Calculated properties

Formula  Functional  Remark  Electron barrier [eV]  Hole barrier [eV]
I4/mmm In(110) on I4/mmm La2O2Te(103)  r²SCAN+rVV10 with HSE06 band edges  this method failed a lab check: a barrier's change between two metals on one substrate  1.57  1.04
CdSe(10-10) contacted by Mo  r²SCAN with HSE06 band edges  this method failed a lab check: a barrier's change between two contacts on one III–V crystal; this method failed a lab check: a barrier's change between two nitrides or other such compounds on Si or Ge  -0.426  1.84
tetragonal Sr2Nb5O9(001)/cubic NaBr(100)  r²SCAN+rVV10 with HSE06 band edges  this method failed a lab check: a barrier's change between two metals on one substrate  2.49  2.85
BAs(001) contacted by Dy  r²SCAN with HSE06 band edges  this method failed a lab check: a barrier's change between two contacts on one III–V crystal; this method failed a lab check: a barrier's change between two nitrides or other such compounds on Si or Ge; 4f levels left out  0.905  0.856
P21/c MoO2(010) on P-6m2 GaSe(0001)  r²SCAN+rVV10 with HSE06 band edges  this method failed a lab check: a barrier's change between two metals on one substrate  1.71  0.0677
BP(001) contacted by Hf3Si2  r²SCAN with HSE06 band edges  this method failed a lab check: a barrier's change between two contacts on one III–V crystal; this method failed a lab check: a barrier's change between two nitrides or other such compounds on Si or Ge  0.891  1.06
β-Ta2N(10-10)/trigonal SiO2(10-10)  r²SCAN+rVV10 with HSE06 band edges  this method failed a lab check: a barrier's change between two metals on one substrate  3.24  4.63
1L WSSe (Se side down) supported on Au(111)  r²SCAN+rVV10 with HSE06 band edges  this method failed a lab check: a barrier's change between two contacts, against spectra  1.10  0.829
R-3m Pt3Te4(0001) on P-3m1 MgO2H2(0001)  r²SCAN+rVV10 with HSE06 band edges  this method failed a lab check: a barrier's change between two metals on one substrate  5.50  1.04
GaP(110) contacted by Yb3Si5  r²SCAN with HSE06 band edges  this method failed a lab check: a barrier's change between two contacts on one III–V crystal; this method failed a lab check: a barrier's change between two nitrides or other such compounds on Si or Ge  1.27  0.967
P63/mmc RhTe(10-10) on Fm-3m SrS(100)  r²SCAN+rVV10 with HSE06 band edges  this method failed a lab check: a barrier's change between two metals on one substrate  2.41  1.01
Si(001) contacted by ScSi  r²SCAN with HSE06 band edges  -  0.264  0.855
MAX-phase Ti2GaN(0001)/orthorhombic Ag2SO4(001)  r²SCAN+rVV10 with HSE06 band edges  this method failed a lab check: a barrier's change between two metals on one substrate  0.0804  3.08
cubic CoSi2(111)/orthorhombic Ca2Si(100)  r²SCAN+rVV10 with HSE06 band edges  this method failed a lab check: a barrier's change between two metals on one substrate  0.662  0.0143
P4/mmm NbIr(110) on Pm-3m BaZrO3(110)  r²SCAN+rVV10 with HSE06 band edges  this method failed a lab check: a barrier's change between two metals on one substrate  0.536  4.14
orthorhombic HfSi2(010)/rock-salt MgO(100), coincidence cell 2  r²SCAN+rVV10 with HSE06 band edges  this method failed a lab check: a barrier's change between two metals on one substrate  2.25  4.44